Formula  Space group  Case  Functional  Remark  Result
scandium aluminate  P2_1/m, #11  -  r2SCAN+D3(BJ)  without LO-TO splitting  highest zone-center phonon 821 cm⁻¹
ZrTiSi  P-62m  -  SevenNet-l3i5 (machine-learned potential)  -  formation energy -0.78 eV per atom
Hf2NiCu3AlGa  P3m1  at 5 GPa  r²SCAN  -  lattice constant a 4.098 Å; lattice constant c 15.64 Å; density 10.26 g/cm³; mean distance to the nearest neighbour 2.491 Å; shortest distance from Hf to its first shell of neighbours 2.570 Å; longest distance from Hf to its first shell of neighbours 3.137 Å
SnAg2S2Te  Imm2, #44  -  MGGAC  doubtful  hole mass (harmonic mean over directions) 0.378 m_e